First-principles data

formula  space group  functional  formation energy [eV/atom]
Ta2GaGe  R3m  DFT (r2SCAN)  -0.05